| compound | symmetry | system | functional | remark | result |
|---|---|---|---|---|---|
| h-BN | P63/mmc | B on N's site, at the measured lattice, charge +1, spin 1/2, about C1 symmetry, nucleus: B with 2 N at 1.41 to 1.44 Å and 1 B at 1.71 Å, 1.71 Å from the atom with the most spin | HSE06 hybrid DFT | the state is in doubt | ¹¹B quadrupolar coupling constant CQ 3.99 MHz; η_EFG 0.35; N↑ − N↓ in the atom's Voronoi cell 0.135 electrons; spin-up minus spin-down s occupation in the atom's PAW sphere 0.019 electrons; site-projected net spin of p character (PAW sphere) 0.087 electrons |
| freestanding (010)-oriented ZrO2 thin film 6 cation layers thick, cut from the ferroelectric orthorhombic Pca2_1 phase | - | polarization along c, HCl adsorbed on both sides, 1 per side per 27 Å² surface cell | LDA on r²SCAN+rVV10 geometries | not checked against measurements; the bare film is only metastable | integral adsorption energy per HCl, starting from the uncovered film (negative for exothermic uptake) -2.308 eV |
| intermediate IM2 in the Si-O bond-breaking reaction of H2F3⁻(aq) with the SiO2 model cluster Si(OSiH3)3-OSiH3 | - | 3 further explicit waters, etchant at 1 mol/L, associative path; at this point: adduct | B3LYP-D4/C-PCM | - | Si–O distance to the leaving group 1.861 Å; new Si–F bond length 1.721 Å; bond angle between the newly attached and departing groups 178 ° |
| Ge(110) covered by 1 ML F (one per top Ge atom) | - | etch step (*Ge)(*GeF)2GeF + NH3(g) → (*Ge)(*GeF)2Ge(NH2) + HF(g) (NH3 replacing F), 1.36 nm^2 surface supercell | transition-state theory on HSE06-D3(BJ)//r²SCAN+rVV10 | r2SCAN+rVV10 missed its lab check on barriers; the products lie above the transition state | log10 r (r in s⁻¹ per free site) from the gas phase at 1 Torr, 250 °C 4.0; log10 r (r in s⁻¹ per free site) from the gas phase at 1 Torr, 600 °C 3.1; log10 of the rate constant (s⁻¹) from the adsorbed state at 25 °C 2.8; log10 of the rate constant (s⁻¹) from the adsorbed state at 250 °C 6.7; log10 of the rate constant (s⁻¹) from the adsorbed state at 600 °C 8.7 |
| monolayer ZrSe2 on a polar monolayer of α-In2Se3-type In2S3 | - | 1×1 on 1×1 cells, the polar layer strained to fit, as the polar layer's dipole switches from away from ZrSe2 to toward it | rev-vdW-DF2 | not checked against measurements; rough, as the gap is nearly or fully closed; sensitive to the choice of valence shells | change in total energy per unit area 0.90 meV/Å² |
| W(110)/Al0.67Sc0.33N(0001)/Pt(111) capacitor, listed top to bottom, with wurtzite Al0.67Sc0.33N, short-circuited | - | 8 cation planes thick, ordered alloy with zigzag chains of the rarer cation, fcc Pt and bcc W strained to fit the film, abrupt single-domain model | TASK on r²SCAN+rVV10 geometries | not checked against measurements; an electrode reconstructed; such voltages were far off in lab checks, mostly with the wrong sign | built-in voltage Vbi (top minus bottom electron barrier, D = 0) -0.88 V |
| interstitial H in amorphous In-Sn-Zn oxide (In:Sn:Zn = 1:1:1) | - | mean over sites | HSE06 hybrid DFT | a learned potential made the glass; not checked against measurements; the RPA puts such levels lower in energy; some of its traps are shallow in r2SCAN, and may ionise in a larger cell | charge-state transition level (1-/1+) under the CBM -0.91 eV; (+1/-1) charge transition level below the conduction band minimum, after any downhill hop in each charge state -0.94 eV |
| unsaturated As bond with As, Ga and In back-bonds, one each, near the interface of Al2O3 on As-terminated In0.5Ga0.5As(001) | - | 1.3 Å into the In0.5Ga0.5As from interface 1, the upper As-terminated (001) face of In0.5Ga0.5As against Al2O3, total charge 0, reaction: As-H → bare As + H on a nearby anion | HSE06 + transition-state theory with a kT/h prefactor | one path at one site in one model; not checked against measurements | common logarithm of the forward rate coefficient in s⁻¹, with zero-point correction, at 125 °C -9.9; common logarithm of the forward rate coefficient in s⁻¹, with zero-point correction, at 400 °C -0.4 |
| CdF2 (bulk) | Fm-3m | etch reaction CdF2(s) + H(Me2amd)(g) → CdF(Me2amd)(g) + HF(g) (Me2amd = N,N'-dimethylacetamidinate) | r²SCAN+rVV10 | - | energy of the overall reaction per atom removed 3.16 eV |
| bare Ni(111) substrate | - | ordered monolayer of the phosphonic acid C12H27O3P (R-PO(OH)2 → RPO3* + H2, R = dodecyl), 1-molecule cell, 3.85 molecules/nm² | BEEF-vdW on rev-vdW-DF2 geometries | this kind of calculation missed its lab check; such changes were mostly too negative | work function difference (coated minus uncoated) -0.46 eV |
| am-Al2O3 with a surface OH concentration of 7.2 per nm² | - | surface O atom (bonded to 2 Al; 4.9 Å below the adsorbate-free surface's top heavy atom) beside reacted Mo(NtBu)2(NMe2)2 (turned into C12H31MoN4 (with H from the slab, on O)), areal coverage of 0.45 per square nanometer | r²SCAN+rVV10 | one small patch, and a learned potential made the glass; the surface is metastable, as it has a lower form; other products may be lower | smallest bonded O–Al distance 1.70 Å; maximum bond distance r_max(O–Al) 1.72 Å |
| amorphous 1:3:6 indium-gallium-zinc oxide | - | O atom (bonded to 1 Ga and 3 Zn; 3.57 Å from the defect) at an O vacancy holding two H (charge +2; as one H on metal and a hydroxyl; the missing O was bonded to 1 Ga and 3 Zn; nearest metals Ga at 1.6 Å, Zn at 2.1 Å, Zn at 2.1 Å, Zn at 2.6 Å and In at 3.4 Å) | LAK on r²SCAN geometries | such values missed their lab check; a learned potential made the glass | ¹⁷O C_Q -1.98 MHz |
| anatase TiO2 | I41/amd | N on O's site, net spin 1 μB at charge +2 and 0 μB at charge +1, in a metastable form at charge +1 | HSE06 hybrid DFT | one charge is never the lowest (negative U); it has rearranged away from the named sites; a lower electronic state was found; such energies were too low in their lab check | vertical optical ionization energy, electron to the conduction band, initial charge state +1 2.17 eV |
| monoclinic BiSbTe3 | No. 10 | arsenic replacing bismuth (As_Bi), atomically ordered alloy | r²SCAN+rVV10 | - | Bader charge of the As atom in charge state 0 0.22 e |
| gas-phase abstraction SiH(N(CH3)2)3 + O → Si(N(CH3)2)3 + OH | - | - | ωB97X-D3(BJ) | - | O-H bond length in the second product (bond formed by the reaction) 0.98 Å; MBO of the newly formed O–H bond in product 2 0.99; Hirshfeld atomic charge of O in the second reaction product -0.17 e |
| (101)-oriented alpha-cristobalite SiO2 with 4.9 Q3 Si-OH surface sites per nm² | - | band of the O-H stretch of hydrogen-bonded OH bonded to Si (mixed with the O-H stretch of hydrogen-bonded OH bonded to Ge; the lower in wavenumber of 2 such; one mode per cell) at the reacting site before the step Ge-O-H* + HfCl4 → Ge-O-HfCl3* + HCl (earlier: GeCl4 binds at O-H and loses Cl as HCl, then H2O replaces the grafted group's Cl with OH, releasing HCl (three times)), supercell cross-section 1.6 nm² | DFT (PBEsol) | such values missed their lab check in r2SCAN+rVV10 | harmonic frequency 3119 1/cm |